DFT results

Crystal  System  Functional  Remark  Areal density of N-N bonds [per nm²]  Shortest length of N-N bonds [Å]  Mean length of N-N bonds [Å]
w-Al₀.₆₇Sc₀.₃₃N(0001) capacitor (Pt(111) electrodes, shorted, V = 0)  8 cation planes thick, ordered alloy with zigzag chains of the rarer cation, fcc Pt strained to fit the film, single domain, with 1 N added for each outermost cation at its top interface, polarized away from the top interface, at the interface that the polarization points away from  r2SCAN+rVV10  not checked against measurements; an interface reacted  7.2  1.18  1.19